Computed values

Q: What does transition-state theory on rev-vdW-DF2//r2SCAN+rVV10 give for the reaction O-Cu(hfac)* + H2O → O-Cu(OH)* + Hhfac (co-reactant's ligand exchange; following O-H* + Cu(hfac)2 → O-Cu(hfac)* + Hhfac; the grafted Cu is bonded to one O of the surface) on α-cristobalite SiO2(101) surface with a single-silanol density of 4.9 nm⁻² (1.63 nm² supercell) (remark: r2SCAN+rVV10 missed its lab check on barriers; a higher saddle may lie on the way; the products lie above the transition state)?
A: The log10 of the rate constant of crossing the barrier in s⁻¹ (from the adsorbed state, 300 °C) is 2.9 and the log10 of the rate constant of crossing the barrier in s⁻¹ (from the adsorbed state, 400 °C) is 4.4.